bare α-Al2O3(0001), ordered monolayer of the sulfonic acid C10H5F17O3S (R-SO3H → RSO3* + H*, R = 1H,1H,2H,2H-perfluorodecyl, H* on a surface anion), 2.56 molecules per nm², 1 per cell
functional: rev-vdW-DF2
remark: this kind of calculation missed its lab check; such changes were mostly too negative
change in work function on coating (the step in the vacuum level, with no band bending): 0.24 eV

bare Cu(111) substrate, ordered monolayer of the carboxylic acid C13H23F3O2 (R-COOH → RCOO* + ½ H2, R = 12,12,12-trifluorododecyl), packing density 3.64 molecules/nm², 1 per supercell
functional: BEEF-vdW on rev-vdW-DF2 geometries
remark: this kind of calculation missed its lab check; such changes were mostly too negative
change in work function on coating: -0.01 eV

clean anatase TiO₂(101) surface, ordered monolayer of the alcohol C4H10O (R-OH → RO* + H*, R = butyl, H* on a surface anion), packing density 5.17 molecules/nm², 2 per supercell
functional: r2SCAN+rVV10 on rev-vdW-DF2 geometries
remark: this kind of calculation missed its lab check; such changes were mostly too negative; protons moved, so the layer isn't quite the equation's product
change in work function on coating (the step in the vacuum level, with no band bending): -2.11 eV

α-cristobalite SiO₂(101) surface with 4.9 single silanol groups per nm², ordered monolayer of the silanetriol C8H20O3Si (O-H* + R-Si(OH)3 → O-Si(OH)2R* + H2O, R = octyl), packing density 2.45 molecules/nm², 1 per supercell
functional: r2SCAN+rVV10 on rev-vdW-DF2 geometries
remark: this kind of calculation missed its lab check; such changes were mostly too negative; the silanes aren't cross-linked
change in work function on coating (the step in the vacuum level, with no band bending): -0.01 eV